* NbTi2Se6 (R-3): PBEsol (remark: doubtful: it includes the strain energy of another functional's geometry) formation energy -1.00 eV atom⁻¹
* NbWC (P4/nmm): PBEsol formation energy -0.40 eV atom⁻¹